Simulation summary

formula & space group & system & measured & theory & remark & result \\
\hline
Hf$_2$VN$_3$ & P$\bar{3}$m1 & - & - & GGA-PBE & - & electronic DOS in a window of about ±0.4 eV centered on the Fermi energy 0.497 states/eV per atom \\
AgReS$_4$ & Fd$\bar{3}$m & - & - & GGA-PBE & doubtful & conduction-band effective mass 2.04 m_e \\
TaO$_2$F & P4/mmm & ε_[110] = +1.5%, uniaxial & - & GGA-PBEsol & - & cell volume per atom 15.2 Å^3/atom \\
Au2ZnGeS4 & I-42m, No. 121 & P = 4.5 GPa & - & GGA-PBEsol & - & cell volume per atom 19.9 Å^3/atom \\
Cd$_6$SSe$_2$Te$_3$ & C2/m & - & - & GGA-PBEsol & - & crystallographic density D$_x$ 7.105 g cm⁻³; nearest-neighbor distance averaged over all atoms 2.825 Å; cell length a 7.045 Å; b-axis length 12.21 Å; lattice parameter c 7.168 Å; β (conventional cell) 109.0 deg \\
Sb$_2$Se$_3$ & - & sheet & - & GGA-PBEsol & - & hole conductivity effective mass (directional harmonic mean) 0.519 m_e \\
Sr$_3$Co$_2$Se$_5$Cl$_2$ & I4/mmm & - & - & rev-vdW-DF2 & - & theoretical band gap 0.00 eV \\
NaZn$_2$BO$_3$F$_2$ & R32 & external pressure of 5 GPa & - & GGA-PBEsol & - & theoretical minimum vertical band gap 3.540 eV \\
FeCo & R$\bar{3}$m & - & FeCo (CuZn type, Pm-3m): saturation moment per atom = 2.35 μB (0 K, ordered state) & revTPSS & - & net magnetic moment μ 2.16 μB per atom \\
Co$_7$Ge$_4$ & P$\bar{6}$m2 & - & - & PW91 & - & electronic DOS in a window of about ±0.4 eV centered on the Fermi energy 1.063 states/eV per atom; spin polarisation in the vicinity of the Fermi level -30.07 %; largest on-site spin moment 0.997 Bohr magnetons \\
InSe & - & sheet, in-plane uniaxial ε = +1.2%, ⊥ shortest lattice translation & - & GGA-PBE & - & ionisation energy 5.92 eV \\
Pt3Al & Pm-3m & - & - & GGA-PBEsol & - & electronic DOS in a window of about ±0.2 eV centered on the Fermi energy 0.656 states/eV per atom; average band velocity magnitude at E$_F$ 3.850 10⁵ m/s; E − E(P4/mbm) 6.53 meV/atom \\